## ligand-exchange equilibrium [Sb(OH)6]⁻ + HF ⇌ [SbF(OH)5]⁻ + H2O in water
PBE0-D3(BJ)/SMD//B3LYP-D4 with 12 explicit outer waters results
remark: not checked against measurements, and ωB97M-V/SMD's mean absolute error on binding constants is 1.8 log units
log10 of the equilibrium constant at 25 °C: 3.4